Formula  Symmetry  Functional  Remark  Formation energy referenced to the Fm-3m phases of SnTe and PbTe [meV per atom]
SnPbTe2  #123  DFT (PBE)  doubtful: the cell and its end members may not have kept one structure  6.062